RbLi2BiBrCl5 in P1 by DFT (r2SCAN) => average distance from Br to its 3 nearest neighbors 2.872 Å